monoclinic ZnGeN2 (P2_1/c, No. 14)
functional: DFT-r2SCAN
dE_g/dP: 31.9 meV/GPa
computed band gap volume deformation potential: -5.33 eV
computed direct band gap deformation potential ∂Eg,dir/∂ln V: -5.33 eV
bulk modulus of elasticity: 167 GPa